DFT results

Task: estimate the DFT (PBEsol) result for tetragonal CeMn₂Ge₂ (space group I4/mmm).
Answer: maximum local spin moment 1.888 μB

Task: estimate the DFT (PBEsol) result for a V_Si⁰ center (site 2 of 2) in alpha-Si₃N₄ (28 atoms per supercell) (remark: doubtful).
Answer: maximum local spin moment 0.318 μB

Task: estimate the DFT (PBE) result for the orthorhombic VNbO₄ (100) surface (space group Imm2) (slab thickness = 4.0 Å).
Answer: maximum local spin moment 1.583 μB

Q: What does DFT (r2SCAN) give for a Pb_Bi center in a sheet of BiSbSeTe₂ (substituted fraction x = 1/4)?
A: The maximum local spin moment is 0.094 μB.